DFT results

* clean C54-TiSi2(001) relative to a-HfO2 with a surface coverage of 6.7 OH nm⁻², initial uptake of MoO2Cl2 after the inhibitor butanal (100 Pa; a layer with a one-molecule gap in each cell wherever it stays), gas-phase precursor at a pressure of 10 Pa: transition-state theory on rev-vdW-DF2//r2SCAN+rVV10 (no better than guessing on published processes) (remark: this method missed its lab check on sticking probabilities; first steps on ideal surfaces, not a film's selectivity; one patch of a glass that a learned potential made; the slab has a lower form; this approach missed its lab check on selectivity; uptake on HfO2 is rough) log10 of the uptake rate on TiSi2(001) over that on HfO2 (250 °C) 0.0